{"compound": "Sr2LuBiO6", "space_group": "C2/m", "method": "hybrid DFT (HSE06)", "shortest Lu nearest-neighbour distance [Å]": 2.194, "first-shell Lu bond distance (max.) [Å]": 2.214}